Simulation summary

| Crystal | Space group | Case | Theory | Remark | Result |
|---|---|---|---|---|---|
| NbNiSi | Pnma | r2SCAN cell and atomic positions, with c > a > b | HSE06 + Boltzmann transport with a constant mean free path | not checked against measurements | three-axis average of the transverse orbital MR at a field-mean free path product of 100 T nm 2.7 %; three-axis average of the transverse orbital MR at a field-mean free path product of 1000 T nm 54 %; longitudinal Lorentz-force magnetoresistance Δρ/ρ0 (three-axis mean, B × mean free path = 100 T nm) 1.8 %; longitudinal Lorentz-force magnetoresistance Δρ/ρ0 (three-axis mean, B × mean free path = 1000 T nm) 29 % |
| Pca2₁ HfO2 with 6.25% Sn on the cation sites | - | (001)-oriented film, ε = -2% (biaxial), one Hf30Sn2O64 special quasirandom structure, monodomain, x1 along the long cell axis, x3 along P referenced to fluorite | PBEsol | not checked against measurements | out-of-plane d33,f of a substrate-clamped film -2.05 pm/V |